formula  system  functional  remark  1σ spread of the Ga 2p core-level binding-energy shift over 4 sites where that atom is Ga [eV]
amorphous phase of InGaZnO<sub>4</sub> (270 K/ps quench)  metal with a share of the trapped electrons at an O vacancy holding one H (charge -1; with two electrons trapped on metals)  r²SCAN ΔSCF  not checked against measurements; a learned potential made the glass; most sites may ionize in a larger cell; some sites include a lasting rearrangement of the glass; most sites are probably less stable than at charge +1  0.14